Compound & Symmetry & Case & Functional & Remark & Result \\
\hline
a-InGaZnO4 (low density, 5.24 g/cc) & - & O atom (bonded to 1 In, 1 Ga and 1 Zn; 3.56 Å from the defect) at an O vacancy (charge 0; the missing O was bonded to 1 Ga and 3 Zn; nearest metals Ga at 1.6 Å, Zn at 1.7 Å, Zn at 2.5 Å, Zn at 2.6 Å and Zn at 3.7 Å) & DFT-r2SCAN & not checked against measurements; a learned potential made the glass; with the core hole its sign may differ & initial-state O 1s binding-energy shift (relative to its element's mean in the defect-free film) -0.19 eV; initial-state O 1s binding-energy shift (relative to the same atom without the defect) 0.18 eV \\
HCOOH* → CHOH* + O* on Mo(110) precovered with 10.7 O/nm² & - & 1.12 nm² cell & harmonic transition-state theory on RPBE//rev-vdW-DF2 & the layer has a lower arrangement that the search missed; the barrier may be far too high, as the path may not begin at the reactant's lowest pose; counts from the reactant's rearranged layer; the top may be too high, as its layer is in a higher form than the reactant's; any barrier to entering the layer is left out & log10 of the reaction probability per collision from the gas (300 °C, if the layer doesn't block it) -16.2 \\
GaSb (gallium(III) antimonide) & No. 216 & substitutional Te on the Sb sublattice at an anti-phase boundary on (110), charge +1, relative to its site in the bulk & PBEsol on rescaled r²SCAN geometries (VASP) & not checked against measurements & site energy (1.2 Å from the fault's middle, beside 3 Ga and 1 Sb) 0.207 eV; site energy (3.2 Å from the fault's middle, beside 4 Ga) -0.022 eV \\
CuAu-I ordered In0.5Ga0.5As & - & vacancy on the Ga sublattice (V_Ga), net spin 0 μB at charge -1 and 1 μB at charge -2 & DFT-HSE06 & the spin is unsure; may be a broken-symmetry spin state; such values missed their lab check & relaxation energy (charge -1, from the geometry of charge -2) 0.12 eV; Huang Rhys factor (charge -1, from the geometry of charge -2) 13; effective phonon energy (charge -1, along the -1/-2 configuration coordinate) 8 meV; relaxation energy (charge -2, from the geometry of charge -1) 0.24 eV; Huang Rhys factor (charge -2, from the geometry of charge -1) 26; effective phonon energy (charge -2, along the -1/-2 configuration coordinate) 9 meV \\
an isolated pair of neutral Mg and Ca atoms & - & lowest electronic state found, relative to the separate atoms & scalar-relativistic CCSD(T) & not checked against measurements & interaction energy (0.125 Å apart) 11918.7 eV; interaction energy (0.15 Å apart) 8693.0 eV; interaction energy (0.2 Å apart) 5013.4 eV; interaction energy (0.25 Å apart) 3144.1 eV; interaction energy (0.3 Å apart) 2124.2 eV; interaction energy (0.35 Å apart) 1527.4 eV \\
gas-phase ion-pair formation e⁻ + GeH2Ph → GeH2⁻ + Ph⁺ + e⁻ & - & - & PBE0-D3(BJ)//ωB97X-D3(BJ) & not checked against measurements & thermochemical threshold energy at 0 K 9.79 eV \\
otherwise hydrogen-terminated Si(110) surface & - & band of the antisymmetric deformation of GeH3 bonded to Si (2 modes per cell) at the reacting site after the step GeH4(g) → GeH3* + H* (at two bonded surface atoms (bare Si and bare Si)), 1.3 nm² cell & r²SCAN+rVV10 & not checked against measurements; this method's intensities are noisy on Si and Ge, and weak ones by twofold or more; the product may have lower forms & infrared intensity (per cell, field normal to the surface) 2.6 km/mol \\
non-crystalline In–Ga–Zn oxide with [In]:[Ga]:[Zn] = 2:1:3 & - & O atom (bonded to 2 In and 2 Zn at 2.06 to 2.37 Å), defect-free, quenched sample 2 & r²SCAN with semicore states & such values missed their lab check; a learned potential made the glass & quadrupole coupling C_Q of ¹⁷O 2.67 MHz \\
the reaction CH3CH2CH2C* → CH3CH2CHC* + H* on Al-terminated Al3Ti(110) & - & - & harmonic transition-state theory on optB88-vdW//rev-vdW-DF2 & the same calculation in rev-vdW-DF2 missed its lab check on barriers & log10 of the forward rate constant in s⁻¹ (200 °C) 7.7; log10 of the forward rate constant in s⁻¹ (300 °C) 8.6; log10 of the forward rate constant in s⁻¹ (400 °C) 9.3; log10 of the backward rate constant in s⁻¹ (300 °C, per site at unit coverages) 10.2 \\
non-crystalline In-Zn oxide of metal composition In:Zn = 1:3 & - & Zn atom (bonded to 4 O; to 5 O without the defect; 2.67 Å from the defect) at an O vacancy (charge +2; the missing O was bonded to 1 In and 3 Zn; nearest metals Zn at 1.9 Å, In at 2.6 Å, Zn at 2.7 Å, Zn at 2.7 Å and Zn at 3.1 Å) & DFT-r2SCAN & such values missed their lab check; a learned potential made the glass & quadrupole coupling C_Q of ⁶⁷Zn 29.6 MHz; field-gradient asymmetry η 0.83 \\
the aqueous cleavage of the Si-Si bond of Si(SiH3)3-SiH3 (a cluster model of silicon) by HF & - & 3 further explicit waters, etchant at 1 mol/L, associative path & ωB97M-V/SMD//B3LYP-D4 & this method missed its lab check & gas-phase electronic part of the Gibbs energy barrier at 25 °C 146.5 kJ/mol; continuum solvation part of the Gibbs energy barrier at 25 °C -52.7 kJ/mol; zero-point part of the Gibbs energy barrier at 25 °C -3.3 kJ/mol; thermal enthalpy part of the Gibbs energy barrier at 25 °C 0.0 kJ/mol; entropic (-TΔS) part of the Gibbs energy barrier at 25 °C 51.6 kJ/mol \\
gas-phase reaction Ag(OH) → Ag + OH & - & - & a collision-limit estimate on r²SCAN-D4//PBE0-D3(BJ) & not checked against measurements & log10 of an upper bound on the high-pressure rate constant in s⁻¹ (200 °C) -10.1; log10 of an upper bound on the high-pressure rate constant in s⁻¹ (300 °C) -5.7; log10 of an upper bound on the high-pressure rate constant in s⁻¹ (400 °C) -2.5 \\
single Ru adatom on a free-standing pristine GaSe monolayer & - & - & rev-vdW-DF2 on r²SCAN+rVV10 geometries & the same calculation in r2SCAN+rVV10 missed its lab check & binding energy (at its deepest site, against the free atom, positive if bound) 5.44 eV; energy relative to the free atom (at the transition state for passing through) -1.67 eV \\
wurtzite GaN with Er on 16.7% of the cation sites & - & stress-free, one quasi-random Ga40Er8N48 cell & DFT-PBEsol & not checked against measurements & electromechanical coupling kt² 5.0 % \\
freestanding (110)-oriented tetragonal Hf0.5Zr0.5O2 (P42/nmc) thin film with a thickness of 6 cation layers & - & indexed on a 3.6 × 3.6 × 5.2 Å cell, Hf and Zr in alternate planes, with 2 HCl taken up on each face per 26 Å² cell & LDA on r²SCAN+rVV10 geometries & not checked against measurements & energy of the crystal that it was cut from relative to the bulk monoclinic (P21/c) phase 84.7 meV per cation \\
Se + Ag system (two neutral atoms in free space) & - & lowest electronic state found & scalar-relativistic r²SCAN & - & highest occupied orbital energy (2.2 Å apart) -5.24 eV \\
gas-phase ion-pair dissociation e⁻ + TiH4 → TiH3⁺ (rearranged) + H⁻ + e⁻ & - & - & B2GP-PLYP-D3(BJ)//ωB97X-D3(BJ) & not checked against measurements & thermochemical threshold energy at 0 K 8.77 eV \\
Al3Sc (scandium trialuminide) & No. 221 & freestanding 3.06 nm thick membrane with (100) surface orientation, made, 15 atomic layers, both faces Al-terminated & DFT-r2SCAN & not checked against measurements & excess energy over the bulk crystal (0 K, surplus atoms referred to Al metal) 0.092 eV/atom; excess energy per nominal surface area (0 K, surplus atoms referred to Al metal) 1.32 J/m² \\
amorphous In-Ga-Zn oxide (In:Ga:Zn = 2:1:2) & - & O atom (neighbours Zn at 2.00 Å (which has 4 O), In at 2.05 Å (6 O), In at 2.09 Å (5 O)), defect-free, quenched sample 3, 1 eV broadening, energy scale calibrated to ZnO's measured peak & r²SCAN with a full core hole & such values missed their lab check; a learned potential made the glass & onset of the O K-edge absorption (where the cross-section reaches 0.25 Mb) 530.87 eV; centroid of the O K-edge absorption (over 528 to 548 eV) 538.44 eV; peak energy of the O K-edge absorption (1st of 3 peaks) 532.1 eV; peak energy of the O K-edge absorption (2nd of 3 peaks) 533.5 eV; peak energy of the O K-edge absorption (3rd of 3 peaks) 536.8 eV \\
amorphous SiBCN with 8% H (modelled as Si28B24N54C8H10) & - & reaction B-C + H2O → B-OH + H-C of one molecule with one B-C bond, at one 1.64 Å bond picked for a low transition state and for a low product, with the attacked B bonded to 1 N and 2 C, and the leaving C to 2 B and 2 Si at angles of 91°, 117° and 121° to the bond & r²SCAN+rVV10 & the glass is a bond-switching model; this glass's gap and easiest reactions may be those of defects; the molecule splits at another bond first & zero-point correction to the reaction energy (from the free gas and the empty glass) 0.16 eV \\
non-crystalline In–Ga–Zn oxide with [In]:[Ga]:[Zn] = 1:3:2 & - & O atom (bonded to 2 Ga and 1 Zn at 1.84 to 2.01 Å), defect-free, quenched sample 1 & r²SCAN with semicore states & such values missed their lab check; a learned potential made the glass & quadrupole coupling C_Q of ¹⁷O 6.25 MHz \\
anatase TiO2 with 2 Zn for Ti and 2 O vacancies in 8 formula units & - & lowest arrangement found, stress-free, space group P21, the ideal anatase cell's axes a ≤ b & DFT (LDA) & not checked against measurements; the anatase cell is probably only metastable; the anatase cell is partly reconstructed & lattice constant a 3.420 Å; lattice constant b 3.688 Å; lattice constant c 9.972 Å; volume per formula unit 31.45 Å³; largest deviation of a cell angle from 90° 0.7 degrees \\
an isolated pair of neutral H and Mg atoms & - & lowest electronic state found, relative to the separate atoms & scalar-relativistic ωB97M-V & not checked against measurements & interaction energy (0.05 Å apart) 2541.3 eV; interaction energy (0.07 Å apart) 1641.4 eV; interaction energy (0.1 Å apart) 997.9 eV; interaction energy (0.125 Å apart) 711.1 eV; interaction energy (0.15 Å apart) 527.3 eV; interaction energy (0.2 Å apart) 312.9 eV \\
non-crystalline In–Ga–Zn oxide with [In]:[Ga]:[Zn] = 1:1:2 & - & O atom (bonded to 2 In and 1 Ga; 3.36 Å from the defect) at interstitial H (charge -1; as H on metal; nearest metals Zn at 1.5 Å, In at 2.0 Å, In at 3.3 Å, Zn at 3.6 Å and In at 3.7 Å) & LAK on r²SCAN geometries & such values missed their lab check; a learned potential made the glass; usually not the lowest form at this charge; includes a lasting rearrangement of the glass & quadrupole coupling C_Q of ¹⁷O 4.21 MHz \\